Simulation summary

Mg2Zn5Al2O14H14Br4Cl2F4 (P1, no. 1) by r2SCAN+rVV10 => ρ 3.25 g/cm^3, energy relative to competing phases 31 meV/atom, cohesive energy per atom 3.92 eV atom⁻¹
Y2Cu3Zn8Ga6 (R-3m) by PBEsol => ρ 7.53 g/cm^3, density of states at the Fermi level 0.21 per eV per atom
Bi4O4TeCl2 (I4/mmm, no. 139) by r2SCAN => ρ 8.46 g/cm^3, energy relative to competing phases 16 meV/atom, cohesive energy per atom 3.51 eV atom⁻¹
Zr8ON6 (Fm-3m) by r2SCAN => ρ 7.15 g/cm^3, energy relative to competing phases 73 meV/atom, cohesive energy per atom 7.03 eV atom⁻¹, density of states at the Fermi level 0.36 per eV per atom
Hf2Nb5Tc (Pmm2) by r2SCAN => ρ 10.41 g/cm^3, energy relative to competing phases 34 meV/atom, cohesive energy per atom 6.51 eV atom⁻¹, density of states at the Fermi level 1.06 per eV per atom
BaTeF6 (P21/c, no. 14) by r2SCAN+rVV10 => ρ 5.14 g/cm^3, energy relative to competing phases -5 meV/atom, cohesive energy per atom 4.33 eV atom⁻¹
Ge2B2O7 (P-1, no. 2) by r2SCAN => ρ 4.67 g/cm^3, cohesive energy per atom 5.68 eV atom⁻¹
LiNi2Al (I4/mmm, no. 139) by r2SCAN => ρ 5.65 g/cm^3, energy relative to competing phases 22 meV/atom, cohesive energy per atom 3.97 eV atom⁻¹, density of states at the Fermi level 0.34 per eV per atom
Hf4Ta5C6 (Cm) by r2SCAN => ρ 13.86 g/cm^3, energy relative to competing phases 13 meV/atom, cohesive energy per atom 8.26 eV atom⁻¹, density of states at the Fermi level 0.16 per eV per atom
ordered Sc0.5Al0.5N (Pmc21, no. 26) by r2SCAN => ρ 3.42 g/cm^3, energy relative to competing phases 197 meV/atom, cohesive energy per atom 6.01 eV atom⁻¹
Na3IrB (P4/nmm) by r2SCAN => ρ 3.65 g/cm^3, energy relative to competing phases 40 meV/atom, cohesive energy per atom 3.47 eV atom⁻¹, density of states at the Fermi level 0.29 per eV per atom
FeO (P42/mmc) by r2SCAN+U => ρ 4.90 g/cm^3, energy relative to competing phases 65 meV/atom [experiment: FeO (cubic, Fm-3m): density = 5700 kg/m³ (298 K)]
ordered SnSe0.5S0.5 (Pmc21, no. 26) by r2SCAN+rVV10 => ρ 5.57 g/cm^3, energy relative to competing phases 5 meV/atom, cohesive energy per atom 3.67 eV atom⁻¹
Ba6SrBi3F8 (P4/mmm, no. 123) by r2SCAN+rVV10 => ρ 6.10 g/cm^3, energy relative to competing phases 10 meV/atom, cohesive energy per atom 4.85 eV atom⁻¹, density of states at the Fermi level 0.15 per eV per atom
Mo2FeAl4B2 (Pmmn, no. 59) by r2SCAN => ρ 5.78 g/cm^3, energy relative to competing phases 7 meV/atom, cohesive energy per atom 5.14 eV atom⁻¹, density of states at the Fermi level 0.16 per eV per atom
TlNbO3 (R3m, no. 160) by r2SCAN => ρ 8.27 g/cm^3, cohesive energy per atom 5.67 eV atom⁻¹
Be4BN2 (R-3m, no. 166) by r2SCAN => ρ 2.53 g/cm^3, cohesive energy per atom 5.08 eV atom⁻¹
Li3ScTi4Co2Ni3Ge5 (C2, no. 5) by r2SCAN+rVV10 => ρ 6.37 g/cm^3, energy relative to competing phases 17 meV/atom, cohesive energy per atom 4.72 eV atom⁻¹
Fe3NiP10S2 (P-1, no. 2) by PBEsol => ρ 4.42 g/cm^3, energy relative to competing phases 14 meV/atom, density of states at the Fermi level 0.02 per eV per atom
alpha-ThSi2-type CaSi2 by r2SCAN => ρ 2.61 g/cm^3, energy relative to competing phases 24 meV/atom, cohesive energy per atom 4.21 eV atom⁻¹, density of states at the Fermi level 0.25 per eV per atom [experiment: density = 2.58 g/cm³ (α-ThSi2 type, high-pressure high-temperature synthesised form, X-ray diffraction)]
Cs4FeIrO6 (C2, no. 5) by r2SCAN+U => ρ 5.92 g/cm^3, energy relative to competing phases 103 meV/atom
NaN3 (Pnnm, no. 58) by r2SCAN => ρ 1.95 g/cm^3, energy relative to competing phases 10 meV/atom, cohesive energy per atom 3.98 eV atom⁻¹ [experiment: NaN3 (F5_1, trigonal, R-3m): density = 1.846 g/cm³]
WPt (Pmma) by r2SCAN+rVV10 => ρ 20.81 g/cm^3, energy relative to competing phases 16 meV/atom, cohesive energy per atom 7.51 eV atom⁻¹, density of states at the Fermi level 0.59 per eV per atom
Sc2Ti3N4 (Immm, no. 71) by r2SCAN => ρ 4.72 g/cm^3, energy relative to competing phases 70 meV/atom, cohesive energy per atom 6.41 eV atom⁻¹, density of states at the Fermi level 0.41 per eV per atom
MgHf3N (Cmcm, no. 63) by r2SCAN => ρ 10.73 g/cm^3, energy relative to competing phases 99 meV/atom, cohesive energy per atom 5.86 eV atom⁻¹, density of states at the Fermi level 0.52 per eV per atom
Si2O3Br2 (I213, no. 199) by r2SCAN => ρ 2.76 g/cm^3, energy relative to competing phases 46 meV/atom, cohesive energy per atom 5.16 eV atom⁻¹
cubic Laves phase MgZn2 by r2SCAN => ρ 5.36 g/cm^3, energy relative to competing phases 10 meV/atom, cohesive energy per atom 1.70 eV atom⁻¹, density of states at the Fermi level 0.18 per eV per atom [experiment: MgZn2 (η', distorted Ni2In (B8_2) type, P21/m): density = 4.34 g/cm³ (density from lattice constants, precipitate in Al-Zn-Mg alloy, electron diffraction)]
VMn2Co3Ge2Si (Amm2, no. 38) by r2SCAN => ρ 7.41 g/cm^3, energy relative to competing phases 23 meV/atom, cohesive energy per atom 4.55 eV atom⁻¹, density of states at the Fermi level 0.20 per eV per atom
Li2GeSe3 (Cmc21, no. 36) by r2SCAN+rVV10 => ρ 3.81 g/cm^3, energy relative to competing phases 1 meV/atom, cohesive energy per atom 3.46 eV atom⁻¹
Cs2BaPbF6 (P21/c, no. 14) by r2SCAN+rVV10 => ρ 5.24 g/cm^3, cohesive energy per atom 4.40 eV atom⁻¹
Ta4Nb2C5 (R-3m) by r2SCAN => ρ 12.29 g/cm^3, energy relative to competing phases 27 meV/atom, cohesive energy per atom 8.21 eV atom⁻¹, density of states at the Fermi level 0.25 per eV per atom
OsIr2ZnGa2Ge2 (P-4n2, no. 118) by r2SCAN => ρ 12.80 g/cm^3, energy relative to competing phases 55 meV/atom, cohesive energy per atom 4.94 eV atom⁻¹